First-principles data

Crystal; Symmetry; Case; Functional; Remark; Result
θ-Al2O3; C2/m; Si on Al's site next to Si on Al's site, charge -2, Cs symmetry, atom: the defect's Si with the longer distance to its nearest O, with 3 O, 1 Si and 2 Al as neighbours; DFT (r2SCAN); -; "highest single-atom vibrational wavenumber with all other atoms frozen 537 cm-1; ν̃_E (intermediate-stiffness axis, all other atoms fixed) 520 cm-1; single-atom vibrational frequency in the softest direction with all other atoms frozen 472 cm-1"
4H-SiC; -; pair made of a carbon vacancy defect and a vanadium atom occupying a silicon lattice site, on the hexagonal site of C and the hexagonal site of Si, net spin 2 μB at charge +1 and 1 μB at charge 0; DFT (r2SCAN); "the spin is unsure; such values missed their lab check"; "photoluminescence linewidth at 0 K for recombination of a conduction-band electron with the defect in charge state +1 0.37 eV; photoluminescence linewidth at 0 K for recombination of a valence-band hole with the defect in charge state 0 0.38 eV"
α-cristobalite SiO2(101) with 4.9 single silanols per nm²; -; "C atom (in a molecule with no bond to the surface; bonded to 3 H and O; one of 3 alike) of intact adsorbed Si(nPr)(OMe)3, coverage 0.61 per nm²"; r2SCAN ΔSCF on r2SCAN+rVV10 geometries; its lab check passed, but had no case like this; C 1s binding energy (referenced to the vacuum level of the adsorbate-free surface, calibrated to one measured line) 292.46 eV
HfF4 (100) surface; -; "ligand transfer F* + AlCl(CH3)2 → Cl* + AlF(CH3)2, which hands Cl to a top Hf atom (originally bonded to 6 F; already with 1 Cl in place of as many F), 1.52 nm² cell"; rev-vdW-DF2//r2SCAN+rVV10; not checked against measurements; "pre-reaction adsorption energy, negative for a bound state -1.50 eV; E_rxn, isolated reactants to isolated products 0.37 eV; reaction energy to the adsorbed products, referenced to the separated reactants, excluding desorption -1.03 eV; E_des(product) 1.40 eV"
elementary step BF(ads) + H(ads) → HF(ads) + B(ads) on Pt(111); -; -; rev-vdW-DF2; "the saddle is only one stage's, and another may be higher; DFT didn't follow the whole path"; "stretched B-F bond length in the TS geometry (bond breaking) 1.64 Å; r(F···H) of the newly forming bond in the transition structure 1.04 Å; absolute value of the transition-state imaginary frequency, frozen slab 182 cm-1; net adsorbate charge at the transition state from Bader analysis 0.82 e; ZPE correction to Ea,fwd 0.02 eV"
Ni-vacancy hopping along the (101) twin boundary in MnP-type NiSi; -; -; DFT (r2SCAN); not checked against measurements; "migration barrier along [010] 0.61 eV; migration barrier along [-101] 1.19 eV; excess migration barrier over bulk for the easiest direction -1.51 eV; migration barrier in the easiest direction minus the bulk's, plus the segregation energy -1.76 eV"
amorphous In-Ga-Zn oxide (In:Ga:Zn = 1:2:1); -; "O atom (bonded to 1 In and 2 Zn; 2.71 Å from the defect) at interstitial H (charge -1; as a hydroxyl; nearest metals Ga at 2.5 Å, In at 2.7 Å, In at 3.0 Å, Ga at 3.1 Å and Zn at 3.1 Å)"; DFT (r2SCAN); "such values missed their lab check; a learned potential made the glass; it may ionize in a larger cell; metals trap two of the electrons, and in HSE06 such forms are almost never as stable as charge +1"; "oxygen-17 quadrupolar coupling C_Q 5.39 MHz; quadrupolar asymmetry 0.40"
m-ZrO2; -; yttrium-hafnium pair (Y(Zr)–Hf(Zr)), charge +1, spin 1, about C1 symmetry, nucleus: Y with 7 O at 2.17 to 2.37 Å, part of the defect, 2.37 Å from the atom with the most spin; DD-PBE0 on HSE06 geometries; the isotropic part lacks core polarization; "isotropic part of the ⁸⁹Y hyperfine tensor 2.47 MHz; A_dip(⁸⁹Y) (A∥ = A_iso + 2A_dip) -0.22 MHz"
hydrolytic Si–Si scission of SiF3-Si(SiH3)2GeH3, a cluster model for SiGe, in water; -; 3 further explicit waters, in pure water, associative path; ωB97M-V/SMD//B3LYP-D4; "this method missed its lab check; the change with temperature is unreliable"; "ΔG‡ at 80 °C (maximum rise in G from the reactants or any prior minimum) 81.5 kJ/mol; log10(k_Eyring/s⁻¹) per bond at 80 °C in pure water 0.8; ΔG‡ at 160 °C (maximum rise in G from the reactants or any prior minimum) 95.0 kJ/mol; log10(k_Eyring/s⁻¹) per bond at 160 °C in pure water 1.5"
second transition state for W–O bond cleavage in WO2(OH)-OWO2OH (WO3 cluster model) by HF in aqueous solution; -; "1 further explicit water, etchant at 1 mol/L, a path on which the metal first binds the new group; at this point: W-O breaks"; ωB97M-V/SMD//B3LYP-D4; the vibrations don't confirm a saddle; "Wiberg bond index of the W–O bond to the leaving group 0.04; IAO partial charge of the central W 2.14 e; IAO partial charge of the leaving oxygen atom -0.74 e"
gas-phase formation of Ti(CH3O)3Cl and HCl from Ti(CH3O)2Cl2 and CH3OH by protonolysis; -; -; transition-state theory with Eckart tunneling on ωB97M-V//ωB97X-D3(BJ); this method missed its lab check on rates; "log10 P_rxn (per collision, T = 100 °C, high-pressure limit) -7.0; log10 P_rxn (per collision, T = 200 °C, high-pressure limit) -6.7; log10 P_rxn (per collision, T = 300 °C, high-pressure limit) -6.4; log10 P_rxn (per collision, T = 400 °C, high-pressure limit) -6.2"
wurtzite BeO; P6_3mc, #186; boron atom occupying a beryllium lattice site, charge -3, atom: O with 1 B at 1.38 Å and 2 Be at 1.53 to 1.57 Å, 1.4 Å from the defect; DFT (r2SCAN); -; "ground-state Bader charge of O -1.71 e; shift in the QTAIM atomic charge of O from its value in the defect-free crystal 0.01 e"
rutile-type SnO2(110) with an adsorbed coverage of 14.0 H per nm² on the initially bare surface; -; removal of one surface atom as H2O(g), 1.29 nm² cell; r2SCAN+rVV10; "not checked against measurements; a rebuilt layer, which a real surface needn't reach; an upper bound; electrons probably enter the slab's conduction band, so it's sensitive to the cell and method; sensitive to the slab's thickness"; E_removal (easiest site found, any ligands from the surface) 0.82 eV
RhH(CO)4* → Rh(CO)4* + H* on Rh(111) already carrying 6.0 × 10¹⁴ CO/cm²; -; 1.01 nm² cell; harmonic transition-state theory on RPBE//rev-vdW-DF2; "a ligand is bound by another atom than usual; the layer rearranges into a higher form than its reference, and a lower one may exist"; log10 of the reverse rate constant in s⁻¹ at 300 °C, per site at unit coverages 4.7
bare In0.5Ga0.5As(110); -; recoil ejection of In from the surface, kick 25° from the outward normal at a random open azimuth to the In atom, which has 3 In-As bonds to the surface and lies 0.71 Å below the highest atom, 1.46 nm² cell at 0 K, one trajectory after a recoil of 6.46 eV; r2SCAN molecular dynamics; -; "In height change z(160.41 fs) − z(0) 3.55 Å; In height change z(194.37 fs) − z(0) 4.07 Å; In height change z(231.06 fs) − z(0) 4.55 Å; In height change z(269.48 fs) − z(0) 5.02 Å"
hydroxylated m-HfO2(001) with 7.6 bridging OH/nm²; -; band of the symmetric Mo-O stretch of O bonded to two Hf and Mo (one mode per cell) at the reacting site after the step O-H* + O-MoO2Cl* → (O)2MoO2* + HCl (earlier: MoO2Cl2 binds at O-H and loses Cl as HCl), 1.1 nm² cell; DFT-PBEsol; "not checked against measurements; the product may have lower forms; rough, from few k-points"; in-plane IR intensity per cell (x + y) 450 km/mol